Simulation summary

PET-OMAD-S (machine-learned potential) gives orthorhombic MoWCSi (space group #25) ((100)-plane biaxial strain: +1%, cell clamped out of plane) a strain energy of 3.869 meV/atom and a mean in-plane stress σ_∥ (positive = tensile) of 4.650 GPa.

PBE0 gives monoclinic NbSc2SbO8 (space group #8) a calculated smallest direct gap of 6.074 eV.

rVV10 gives rhombohedral BN an elastic tensor component C33 of 36.72 GPa, an elastic tensor component C44 of 5.11 GPa and a Poisson's ratio ν_H in the Hill approximation of 0.221. Experimentally, BN (cubic, F-43m) has a Poisson's ratio of 0.15.

PBEsol gives orthorhombic NiCoSi2 (space group #25) (uniaxial strain ε = -0.5% along [001]) a calculated E_gap of 0.0 eV.

LDA gives rhombohedral TaPb2LuO6 (space group #146) a hole conductivity effective mass (directional harmonic mean) of 1.117 m_0.

PBE0@PBE gives rhombohedral NbRbN2 (space group #166) a calculated E_gap of 2.5 eV.

PBE predicts that GeSe (space group F-43m) (remark: doubtful: it includes the strain energy of another functional's geometry) has an E_form of 0.0 eV/atom. Experimentally, GeSe (Pnma) has a formation enthalpy of -50.3 kJ/mol, or -0.26066 eV/atom (298.15 K).

HSE06 predicts that cubic RbCdCl3 (space group Pm-3m) (on the lattice of CsCdCl3) has a calculated E_gap of 2.7 eV.

rev-vdW-DF2 predicts that trigonal WTaSe2Te2 (space group #156) ((0001) biaxial strain, ε = +2%) has a lattice strain perpendicular to the (0001) planes of -0.836 %.

PBEsol predicts that rhombohedral Cr3Mo3Si2 (space group #155) (uniaxial strain ε = -1.5% along [0001]) has a DOS near E_F (about ±0.2 eV) of 0.642 states/eV per atom, a strain energy of 3.315 meV/atom and a uniaxial stress σ (positive in tension) of -5.294 GPa.

PBEsol gives orthorhombic NbTaP2 (space group #44) a wavenumber of the lowest-lying optical phonon at the Brillouin zone centre (negative if imaginary) of 163.4 1/cm.

r2SCAN+rVV10 predicts that monoclinic Se2S (space group #5) ((001) biaxial strain, ε = -3%) has a strain energy of 3.678 meV/atom and a mean in-plane stress σ_∥ (positive = tensile) of -0.699 GPa.

PBEsol gives monoclinic SnLa2SrO6 (space group #14) a minimum distance from La to its nearest neighbors of 2.252 Å and a maximum first-shell La–neighbour separation r_max of 2.573 Å.

PET-OMat-S (machine-learned potential) predicts that rhombohedral MgCuSe2 (space group #160) has a volume of 24 Å3/atom.

PBE predicts that Hg6S5Te (space group P3m1) (on the lattice of Cd6S5Te) has a calculated E_gap of 0.0 eV.

vdW-DF2 predicts that gamma-InSe (remark: without LO-TO splitting) has a highest Γ-point phonon frequency of 196 1/cm. When it is measured, the highest zone-centre phonon is 225 cm⁻¹ (γ (3R), single crystal, A1 nonpolar mode, Raman scattering).